Relaxed structures from a DFT study of N2 adsorbed on Si(111), with one Cl on each top Si atom

They can include metastable forms and reference structures, such as a clean host or a free molecule. Learned potentials proposed many of the starting structures, and made any amorphous part.

A slab (Cl9H9N2Si54), relaxed in r2SCAN+rVV10 with the first 27 atoms held:
74
Lattice="11.531 0 0 -5.7655 9.9862 0 0 0 28" pbc="T T F"
H 1.921 1.11 5
H 5.765 1.11 5
H 9.609 1.11 5
H 0 4.439 5
H 3.843 4.439 5
H 7.687 4.439 5
H -1.922 7.767 5
H 1.921 7.767 5
H 5.765 7.767 5
Si 1.922 1.11 6.495
Si 5.766 1.11 6.495
Si 9.609 1.11 6.495
Si 0 4.438 6.495
Si 3.844 4.438 6.495
Si 7.687 4.438 6.495
Si -1.922 7.767 6.495
Si 1.922 7.767 6.495
Si 5.766 7.767 6.495
Si 0 0 7.28
Si 3.844 0 7.28
Si 7.687 0 7.28
Si -1.922 3.329 7.28
Si 1.922 3.329 7.28
Si 5.766 3.329 7.28
Si -3.844 6.657 7.28
Si 0 6.657 7.28
Si 3.844 6.657 7.28
Si 0 0 9.629
Si 3.844 0 9.628
Si 7.688 0 9.629
Si -1.922 3.329 9.629
Si 1.922 3.329 9.628
Si 5.766 3.329 9.628
Si -3.843 6.657 9.629
Si 0 6.657 9.628
Si 3.844 6.657 9.629
Si 0.001 2.219 10.415
Si 3.844 2.219 10.415
Si 7.688 2.219 10.415
Si -1.921 5.547 10.416
Si 1.922 5.547 10.415
Si 5.766 5.547 10.415
Si -3.843 8.876 10.415
Si 0.001 8.876 10.415
Si 3.844 8.876 10.415
Si 0 2.219 12.77
Si 3.845 2.219 12.77
Si 7.688 2.219 12.77
Si -1.921 5.548 12.772
Si 1.922 5.547 12.77
Si 5.766 5.547 12.771
Si -3.843 8.876 12.77
Si 0.001 8.876 12.77
Si 3.844 8.876 12.771
Si 1.923 1.109 13.539
Si 5.767 1.108 13.539
Si 9.61 1.108 13.541
Si 0.001 4.437 13.542
Si 3.845 4.437 13.54
Si 7.688 4.437 13.542
Si -1.921 7.767 13.542
Si 1.923 7.766 13.541
Si 5.766 7.766 13.541
Cl 1.923 1.108 15.601
Cl 5.765 1.105 15.601
Cl 9.61 1.108 15.603
Cl 0.004 4.435 15.604
Cl 3.842 4.436 15.602
Cl 7.687 4.436 15.604
Cl -1.92 7.77 15.604
Cl 1.923 7.765 15.603
Cl 5.767 7.765 15.603
N 4.048 1.72 18.543
N 3.429 2.62 18.55

A slab (Cl9H9N2Si54), relaxed in r2SCAN+rVV10 with the first 27 atoms held:
74
Lattice="11.531 0 0 -5.7655 9.9862 0 0 0 28" pbc="T T F"
H 1.921 1.11 5
H 5.765 1.11 5
H 9.609 1.11 5
H 0 4.439 5
H 3.843 4.439 5
H 7.687 4.439 5
H -1.922 7.767 5
H 1.921 7.767 5
H 5.765 7.767 5
Si 1.922 1.11 6.495
Si 5.766 1.11 6.495
Si 9.609 1.11 6.495
Si 0 4.438 6.495
Si 3.844 4.438 6.495
Si 7.687 4.438 6.495
Si -1.922 7.767 6.495
Si 1.922 7.767 6.495
Si 5.766 7.767 6.495
Si 0 0 7.28
Si 3.844 0 7.28
Si 7.687 0 7.28
Si -1.922 3.329 7.28
Si 1.922 3.329 7.28
Si 5.766 3.329 7.28
Si -3.844 6.657 7.28
Si 0 6.657 7.28
Si 3.844 6.657 7.28
Si 0 -0.001 9.629
Si 3.844 -0.001 9.629
Si 7.688 -0.001 9.629
Si -1.921 3.328 9.629
Si 1.922 3.328 9.628
Si 5.766 3.329 9.629
Si -3.843 6.658 9.629
Si 0.001 6.657 9.628
Si 3.844 6.657 9.628
Si 0.001 2.218 10.415
Si 3.845 2.218 10.415
Si 7.688 2.218 10.415
Si -1.921 5.547 10.415
Si 1.923 5.547 10.415
Si 5.767 5.548 10.415
Si -3.843 8.876 10.416
Si 0.001 8.876 10.415
Si 3.844 8.876 10.415
Si 0.001 2.218 12.77
Si 3.845 2.218 12.77
Si 7.689 2.218 12.771
Si -1.921 5.547 12.77
Si 1.924 5.547 12.77
Si 5.768 5.548 12.77
Si -3.842 8.876 12.772
Si 0.002 8.875 12.771
Si 3.845 8.876 12.771
Si 1.924 1.109 13.542
Si 5.767 1.108 13.541
Si 9.611 1.108 13.541
Si 0.002 4.437 13.538
Si 3.847 4.437 13.538
Si 7.69 4.437 13.541
Si -1.92 7.766 13.541
Si 1.924 7.765 13.541
Si 5.767 7.766 13.542
Cl 1.923 1.115 15.604
Cl 5.768 1.107 15.603
Cl 9.611 1.107 15.603
Cl 0 4.436 15.6
Cl 3.852 4.436 15.6
Cl 7.69 4.438 15.603
Cl -1.918 7.764 15.604
Cl 1.923 7.757 15.603
Cl 5.766 7.765 15.604
N 2.086 5.696 18.567
N 1.796 4.647 18.66
